Simulation summary

Formula & Symmetry & System & measured & Method & Calculated smallest direct gap [eV] \\
\hline
gamma-InSe & R3m & +2.25% [112̄0] uniaxial strain, lateral dimensions fixed & unstrained InSe (rhombohedral, R3m): smallest direct gap = 1.35 eV & PBE+D3(BJ) & 0.146 \\
TaScO₄ & P4̄m2 & - & - & revPBE & 2.968 \\